Computed values

| compound | space group | system | method | remark | result |
|---|---|---|---|---|---|
| HgZn$_{3}$Te$_{4}$ | P3m1 | - | PBEsol | - | lowest Γ-point phonon frequency excluding acoustic modes (imaginary reported as negative) 22.85 cm-1 |
| Ge$_{3}$C | P$\bar{4}$m2 | - | GFN1-xTB (tight binding) | - | lowest Γ-point phonon frequency excluding acoustic modes (imaginary reported as negative) 78.39 cm-1 |
| HCdOCl | P63mc | +2.4% uniaxial strain along [11-20], other dimensions held | PBE | - | lowest Γ-point phonon frequency excluding acoustic modes (imaginary reported as negative) 11.79 cm-1; one-third of the trace of the high-frequency dielectric tensor 3.450; polarization-averaged long-wavelength refractive index 1.858 |
| ScInN2 | R-3m | -0.75% biaxial strain in the (0001) plane | PET-OMat-S+D3(BJ) (machine-learned potential) | - | lowest Γ-point phonon frequency excluding acoustic modes (imaginary reported as negative) 145.2 cm-1 |
| Sc$_{2}$Nb$_{2}$AuCu | Cm | - | PET-OMAD-S (machine-learned potential) | - | lowest Γ-point phonon frequency excluding acoustic modes (imaginary reported as negative) 56.96 cm-1 |
| LaGa$_{2}$ | P6/mmm | - | PBEsol | - | lowest Γ-point phonon frequency excluding acoustic modes (imaginary reported as negative) 61.56 cm-1 |
| LaTaO$_{4}$ (lanthanum orthotantalate) | P$\bar{4}$m2 | on the lattice of YTaO4 | SevenNet-l3i5 (machine-learned potential) | doubtful | lowest Γ-point phonon frequency excluding acoustic modes (imaginary reported as negative) -100.7 cm-1 |
| HfTiS$_{4}$ | P2$_{1}$/m | - | PET-OMat-S (machine-learned potential) | - | lowest Γ-point phonon frequency excluding acoustic modes (imaginary reported as negative) 56.89 cm-1 |
| BaSr$_{2}$Hf$_{3}$O$_{9}$ | P$\bar{3}$m1 | - | MACE-MPA-0 (machine-learned potential) | - | lowest Γ-point phonon frequency excluding acoustic modes (imaginary reported as negative) -111.6 cm-1 |
| Zr$_{2}$SnO$_{3}$ | P$\bar{6}$m2 | - | MACE-MPA-0 (machine-learned potential) | doubtful: it relaxed to a cell whose proportions differ from the given one's by over 8% | lowest Γ-point phonon frequency excluding acoustic modes (imaginary reported as negative) -56.99 cm-1 |
| BiAsO$_{4}$ (bismuth(III) arsenate) | I$\bar{4}$ | - | PBEsol | - | lowest Γ-point phonon frequency excluding acoustic modes (imaginary reported as negative) 49.37 cm-1 |
| NiP (nickel monophosphide) | P6$_{3}$/mmc | on the lattice of NiAs | MACE-MPA-0 (machine-learned potential) | - | lowest Γ-point phonon frequency excluding acoustic modes (imaginary reported as negative) -54.11 cm-1 |
| SnSi11 | Cm | - | PET-OMat-S (machine-learned potential) | - | lowest Γ-point phonon frequency excluding acoustic modes (imaginary reported as negative) 68.94 cm-1 |
| A-type Y2O3 | P-3m1 | - | MACE-MPA-0 (machine-learned potential) | - | lowest Γ-point phonon frequency excluding acoustic modes (imaginary reported as negative) 132.0 cm-1 |
| ZrSn$_{3}$Te$_{8}$ | R$\bar{3}$m | - | PET-OMAD-S (machine-learned potential) | - | lowest Γ-point phonon frequency excluding acoustic modes (imaginary reported as negative) 11.79 cm-1 |
| Mg$_{2}$CdZnO$_{4}$ | R$\bar{3}$m | - | MACE-MPA-0 (machine-learned potential) | - | lowest Γ-point phonon frequency excluding acoustic modes (imaginary reported as negative) 85.31 cm-1 |